Calculated properties

splitting of CH2CH2C(O)CHCCCH* into co-products CH2CH2CO* and CHCCCH* on the (100) face of iridium was studied in harmonic transition-state theory on optB88-vdW//rev-vdW-DF2 (remark: the same calculation in rev-vdW-DF2 missed its lab check on barriers; close to its periodic image, so may depend on the cell's size; the barrier may be too low, as DFT didn't follow the whole path), where its log10 of the forward rate constant in s⁻¹ (200 °C) equals 5.3, its log10 of the forward rate constant in s⁻¹ (300 °C) equals 6.6, its log10 of the forward rate constant in s⁻¹ (400 °C) equals 7.6 and its log10 of the backward rate constant in s⁻¹ (300 °C, per site at unit coverages) equals 1.6. Within LAK on r²SCAN geometries, GaSb:S (F-43m, [S] = 1.1×10²¹ cm⁻³, 6.25% of the Sb sublattice) (periodic array of neutral dopants, at the undoped r2SCAN+rVV10 lattice, no spin-orbit coupling) (remark: not checked against measurements; the band is ill-defined at some k-points; the mass is rough, as the band is strongly mixed) is found to have a band velocity relative to the undoped band's (corrected for the array's band folding, at the Fermi surface) of 0.89. A pair made of silicon-site arsenic and hydrogen in an interstitial position in 4H-CSi [P63mc] (on the quasi-cubic site of Si, net spin 1 μB at charge +1 and 0 μB at charge 0, in a metastable form at charge 0) was studied in DD-r²SCAN + one-dimensional multiphonon theory with HSE06 coupling (remark: one charge is never the lowest (negative U); such values missed their lab check badly, and real capture can be far faster), where its direct multiphonon capture cross-section at 300 K (hole capture at charge 0) equals 2.8e-17 cm². Within ωB97X-D3(BJ), the transition state of the gas-phase ligand exchange Pt(acac)2 + AlI3 → Pt(acac)I + Al(acac)I2 (singlet path; acac: acetylacetonate) is found to have a Al-O distance (forming bond) of 1.86 Å and a Al-O Mayer bond order (forming bond) of 0.64. Within HSE06-D3(BJ)//r²SCAN+rVV10, the reaction O-Hf(C5H5)(NMe2)2* + H2O → O-Hf(C5H5)(NMe2)(OH)* + HNMe2 (co-reactant's ligand exchange; following O-H* + HfCp(NMe2)3 → O-Hf(C5H5)(NMe2)2* + HNMe2; the grafted Hf is bonded to two O and one OH of the surface) on hydroxylated HfO2 (monoclinic) (001), 7.6 bridging OH/nm^2 (1.06 nm² cell) (remark: r2SCAN+rVV10 missed its lab check on barriers; a higher saddle may lie on the way; the barrier may be largely the molecule's release from another site; the path ends above the lowest product, and the step's own rise may be far lower) is found to have an overall barrier (largest rise from any state to a later one, desorption included) of 0.86 eV. An O atom (bonded to 2 In and 2 Zn; 3.46 Å from the defect) at an O vacancy with one H 3.3 Å away (charge -1; as H on metal; the missing O was bonded to 2 In and 2 Zn; the metals nearest to the vacant site are In at 1.6 Å, Zn at 1.8 Å, Zn at 2.0 Å, Zn at 2.3 Å and Zn at 3.6 Å) in In-Ga-Zn oxide (amorphous, 5:1:6 metal atomic ratio) was studied in r²SCAN (remark: such values missed their lab check; a learned potential made the glass; it may ionize in a larger cell; metals trap two of the electrons, and in HSE06 such forms are almost never as stable as charge +1), where its quadrupole coupling C_Q of ¹⁷O equals 3.66 MHz and its field-gradient asymmetry η equals 0.58. gaseous NbF4(OiPr) (name: tetrafluoro(isopropoxo)niobium) was studied in binary-encounter-Bethe (BEB) theory on G0W0 levels//ωB97X-D3(BJ) (remark: not checked against measurements), where its electron-impact ionization rate coefficient (Maxwellian electrons, kT = 2 eV) equals 9.8e-17 m³/s, its electron-impact ionization rate coefficient (Maxwellian electrons, kT = 3 eV) equals 1.3e-15 m³/s, its electron-impact ionization rate coefficient (Maxwellian electrons, kT = 5 eV) equals 1.3e-14 m³/s and its electron-impact ionization rate coefficient (Maxwellian electrons, kT = 10 eV) equals 9e-14 m³/s. Within RPBE//rev-vdW-DF2, the reaction SiCl4* → SiCl3* + Cl* on Ni/Si-terminated NiSi(111) precovered with 2.6 PF3 per nm² (1.16 nm² cell) is found to have an energy of the transition state relative to the gas-phase reactant of 1.81 eV and an energy of the transition state less that on the clean surface, both relative to the gas of 0.76 eV. Within DD-r²SCAN, a pair made of substitutional gold and substitutional sulfur in diamond cubic Si [Fd-3m] (net spin 2 μB at charge +1 and 1 μB at charge 0) (remark: the spin is unsure) is found to have a mass-weighted displacement ΔQ between the charge states (+1/0) of 2.39 amu^½ Å and a largest displacement of an atom between the charge states (+1/0) of 0.13 Å. An N atom (in CH6AlN2; bonded to 2 H and N, and to Si of the surface) of the adsorbed product of the step O-AlMe2* + N2H4 → O-AlMe(NHNH2)* + CH4 (earlier: AlMe3 monomer binds at O-H and loses Me as CH4) on (101) surface of α-cristobalite SiO2 with a single-silanol density of 4.9 nm⁻² (coverage 0.61 per nm²) was studied in HSE06 ΔSCF on r²SCAN+rVV10 geometries (remark: its lab check passed, but had no case like this; the product may have lower forms), where its core-level N 1s binding energy (from the vacuum level of the adsorbate-free surface, calibrated to one measured line) equals 407.18 eV. Within r²SCAN, an O atom (bonded to 1 In and 3 Ga; 2.87 Å from the defect) at an O vacancy holding one H (charge -1; as H on metal; the missing O was bonded to 1 In and 2 Ga; nearest metals Ga at 1.7 Å, Ga at 1.9 Å, In at 2.2 Å, In at 3.2 Å and Ga at 3.5 Å) in amorphous indium-gallium oxide (1:2 In:Ga) (remark: such values missed their lab check; a learned potential made the glass; the structure isn't a minimum in HSE06; metals trap two of the electrons, and in HSE06 such forms are almost never as stable as charge +1) is found to have a quadrupole coupling C_Q of ¹⁷O of -1.27 MHz and a field-gradient asymmetry η of 0.50. Within PBEsol on HSE06 geometries, Ca on Al's site next to F on O's site in alpha-Al2O3 [R-3c] (charge +1, spin 1/2, about C1 symmetry, nucleus: Al with 6 O at 1.80 to 2.03 Å, 2.0 Å from the atom with the most spin) (remark: the isotropic part lacks core polarization) is found to have an isotropic ²⁷Al hyperfine coupling a of -11.5 MHz and an axial ²⁷Al hyperfine coupling b (A∥ = a + 2b) of -0.57 MHz. Within HSE06-D3//r²SCAN+rVV10, Hf(NMe2)4 adsorbed on hydroxylated monoclinic ZrO2(001), with 7.5 bridging OH per nm² (coverage 0.93 per nm², intact) (remark: not checked against measurements; at best metastable, as a reacted form is lower in r2SCAN+rVV10) is found to have an adsorption energy (negative if bound) of -2.41 eV. Within ωB97M-V/SMD//B3LYP-D4 with 12 explicit outer waters, aqueous-phase [Cu(CH2N5)2(OH)(H2O)2]− (square pyramidal, doublet, ligand bound by 2 ring N; ligand, in any protonation state: 5-aminotetrazolate) is found to have a total intrinsic atomic orbital charge on the outer waters of -0.51 e. Within BEEF-vdW + harmonic transition-state theory on rescaled rev-vdW-DF2 geometries and vibrations, oxygen in-diffusion at W(100) (1.2 O atoms/nm², from its most stable site on the surface to that up to 2.15 Å deep) (remark: the same calculation in rev-vdW-DF2 missed its lab check) is found to have a log10 of the rate constant in s⁻¹ (200 °C) of -40.7, a log10 of the rate constant in s⁻¹ (300 °C) of -31.5 and a log10 of the rate constant in s⁻¹ (400 °C) of -24.9. Within r²SCAN+rVV10, a short-circuited capacitor of tetragonal P4mm PbZr0.5Ti0.5O3(001) with Ni-terminated NiAl(001) electrodes (17 cation planes thick, ending in PbO, ordered alloy, CsCl-type NiAl strained to fit the film, abrupt single-domain model, at the interface that the polarization points away from) (remark: not checked against measurements) is found to have an areal density of contacts from the film's O to the electrode's Ni of 6.3 per nm², a shortest length of contacts from the film's O to the electrode's Ni of 1.78 Å, a mean length of contacts from the film's O to the electrode's Ni of 1.81 Å, an areal density of contacts from the film's Pb to the electrode's Ni of 6.3 per nm², a shortest length of contacts from the film's Pb to the electrode's Ni of 2.54 Å and a mean length of contacts from the film's Pb to the electrode's Ni of 2.54 Å. Within PBE0-D3(BJ)//ωB97X-D3(BJ), the gas-phase dissociative electron attachment e⁻ + BMe2(acac) → BMe2⁻ + acac (acac: acetylacetonato) (remark: not checked against measurements) is found to have a thermochemical threshold energy at 0 K of 5.60 eV. Within r²SCAN on HSE06 geometries, tin-site manganese in cassiterite (O2Sn) (charge +1, spin 2, about C2v symmetry, nucleus: O with 1 Mn at 1.85 Å and 2 Sn at 2.11 Å, 1.85 Å from the atom with the most spin) (remark: in a test radical the isotropic part was over 25% off the all-electron value) is found to have an isotropic ¹⁷O hyperfine coupling a of -0.33 MHz and an axial ¹⁷O hyperfine coupling b (A∥ = a + 2b) of 3.06 MHz. Within r²SCAN, gallium and fluorine co-doped monoclinic Hf0.5Zr0.5O2 (P21/c) with cation-site and anion-site dopant fractions of 3.12% and 1.56% respectively (stress-free, one quasi-random Zr16Hf15GaO63F cell) (remark: not checked against measurements) is found to have a mean optical permittivity of 4.66. An O vacancy holding one H (charge -1; with two electrons trapped on metals) in InGaZnO4 (amorphous, low density, 5.24 g/cm³) was studied in r²SCAN (remark: not checked against measurements; a learned potential made the glass; without the cell's charged background, about 0.2 eV higher per unit of positive charge; with the core hole its sign may differ; some sites may ionize in a larger cell; some sites include a lasting rearrangement of the glass; most sites are probably less stable than at charge +1), where its initial-state O 1s binding-energy shift (averaged over the O within 4 Å of the defect, relative to the same atoms without it, mean over 30 sites) equals -0.07 eV, its initial-state O 1s binding-energy shift (averaged over the O within 4 Å of the defect, relative to the same atoms without it, lowest of 30 sites) equals -0.22 eV and its initial-state O 1s binding-energy shift (averaged over the O within 4 Å of the defect, relative to the same atoms without it, highest of 30 sites) equals 0.24 eV. Within PBEsol on r²SCAN geometries, vacancy-mediated beryllium diffusion in cubic CoSi2 [Fm-3m] (on Si's site, paired with a vacancy of Si, rich limits set by the pure elements or spontaneous vacancies, ignoring other compounds) (remark: the same calculation in r2SCAN missed its lab check; an upper bound; diffusion in real samples may be far faster) is found to have an activation energy of diffusion with equilibrium vacancies (Co-rich) of 3.20 eV and an activation energy of diffusion with equilibrium vacancies (Si-rich) of 4.07 eV. A Zn atom (with a share of the trapped electrons; neighbours O at 1.91, 2.01 and 2.07 Å; nearest metal In at 2.54 Å; 3.07 Å from the defect) at interstitial H (charge -1; as a hydroxyl; nearest metals Zn at 2.3 Å, Zn at 2.4 Å, Zn at 2.5 Å, Zn at 2.6 Å and In at 2.8 Å) in In-Ga-Zn oxide (amorphous, 2:1:3 metal atomic ratio) was studied in HSE06 ΔSCF on r²SCAN geometries (remark: not checked against measurements; a learned potential made the glass; metals trap two of the electrons, and in HSE06 such forms are almost never as stable as charge +1; includes a lasting rearrangement of the glass; without the cell's charged background, about 0.2 eV higher per unit of positive charge), where its core-level Zn 2p binding-energy shift (relative to its element's mean in the defect-free film) equals -0.07 eV. Within TASK on r²SCAN+rVV10 geometries, a shorted capacitor of tetragonal (P4mm) KNbO3 (001) between TiN(001) electrodes (17 cation planes thick, ending in KO, rock-salt TiN strained to fit the film, started as one domain, polarity named as it started) (remark: not checked against measurements; the electrode is strained by up to 6.0%; the film split into two opposed domains, so its polarization and field are only means; carriers spilled into the film in r2SCAN+rVV10, so barriers and fields reflect a pinned band edge, not the interface; rough, as the potential in the film isn't linear) is found to have an out-of-plane electric field in the film (negative if it opposes the polarization) of 0.1 MV/cm. gaseous Sc(vinyl)3 (name: trivinylscandium) was studied in binary-encounter-Bethe (BEB) theory on Hartree-Fock orbitals with an ωB97M-V threshold (remark: not checked against measurements), where its electron-impact ionization rate coefficient (Maxwellian electrons, kT = 2 eV) equals 8e-16 m³/s, its electron-impact ionization rate coefficient (Maxwellian electrons, kT = 3 eV) equals 5.5e-15 m³/s, its electron-impact ionization rate coefficient (Maxwellian electrons, kT = 5 eV) equals 3.1e-14 m³/s and its electron-impact ionization rate coefficient (Maxwellian electrons, kT = 10 eV) equals 1.4e-13 m³/s. the decomposition of SiH2Cl2* to SiHCl2* + H* over silicon-terminated tetragonal WSi2(112) with preadsorbed oxygen (12.9 atoms/nm²) (1.24 nm² cell) was studied in RPBE//rev-vdW-DF2 (remark: the surface itself rearranges; the barrier may be too high, as the path starts above the reactants' lowest state; the layer rearranges into a higher form than its reference, and a lower one may exist; may include a further rebuilding of the surface), where its reverse activation barrier from the separately adsorbed products equals 2.20 eV. an SnS-type monolayer of Ge2STe (Ge and S above, Ge and Te below) (in a form with the polar displacement along the diagonal, on its own relaxed lattice) was studied in r²SCAN+rVV10 (remark: not checked against measurements; the gap closes away from the polar form, so it's sensitive to the k-mesh), where its energy relative to the polar form equals 77.15 meV per 4-atom cell. Within optB88-vdW//rev-vdW-DF2, the reaction Ti(N(CH3)2)3(Cp)* → Ti(CH3NCH2)(N(CH3)2)2(Cp)* + H* on Si-terminated C54-TiSi2(111) precovered with 2.8 (Cp) per nm² (1.82 nm² cell) (remark: the same calculation in rev-vdW-DF2 missed its lab check on clean surfaces' barriers) is found to have an activation barrier from the adsorbed reactant of 0.95 eV and an energy of the transition state relative to the gas-phase reactant of 0.00 eV. Within r²SCAN, solute Ta atoms in cubic AlRh [Pm-3m] (rich limits set by the pure elements or spontaneous vacancies, ignoring other compounds) (remark: this method missed its lab check; may not be converged with the cell's size; this route is in doubt) is found to have an equilibrium activation energy of diffusion by Al vacancies, from its most stable site (Rh-rich) of 3.24 eV and an equilibrium activation energy of diffusion by Al vacancies, from its most stable site (Al-rich) of 5.07 eV. Hafnium-site vanadium in zircon-type HfO4Si (net spin 2 μB at charge -1 and 3 μB at charge -2) was studied in DD-r²SCAN (remark: such values missed their lab check), where its emission width at 0 K (electron capture at charge -1) equals 0.65 eV and its emission width at 0 K (hole capture at charge -2) equals 0.56 eV. Within r²SCAN, substitutional carbon (C_O) with additional hydrogen near the a-SiO2/a-InGaZnO4 heterointerface (1.2 Å into the amorphous SiO2 from interface 1) (remark: one site in one model; includes a wider rearrangement of the stack; an unsure charge correction; its depth differs with its charge; the passivant doesn't stay bonded at the defect; not checked against measurements) is found to have a binding energy (positive if bound) relative to interstitial H 4.1 Å into the amorphous SiO2 (Fermi level at the VBM of amorphous InGaZnO4) of -0.11 eV. Within r²SCAN+rVV10, BaTiO3 (perovskite, 8 f.u.) with W-for-Ti substitution (×1) and Ba vacancy (×1) (lowest arrangement found, stress-free, space group R3m) (remark: not checked against measurements) is found to have an effective coordination number of Ti of 5, a largest displacement of Ti from its ideal site of 0.24 Å, a mean bond length of W of 1.927 Å, a shortest bond of W of 1.920 Å, an effective coordination number of W of 6 and a largest displacement of W from its ideal site of 0.01 Å. a ZnBr2/SnSe2 bilayer with CdI2-type ZnBr2 over SnSe2, antiparallel, in AbC AcB stacking (sites lettered from the bottom, anions in capitals, strained to a common lattice) was studied in r²SCAN+rVV10 (remark: not checked against measurements), where its valence band maximum relative to the vacuum above (at 0.24 of the way from Γ to M) equals -6.144 eV, its share of the valence band maximum on layer 1 from the bottom equals 100 %, its share of the valence band maximum on layer 2 from the bottom equals 0.00 %, its conduction band minimum relative to the vacuum above (at M) equals -5.069 eV, its share of the conduction band minimum on layer 1 from the bottom equals 98 % and its share of the conduction band minimum on layer 2 from the bottom equals 2 %.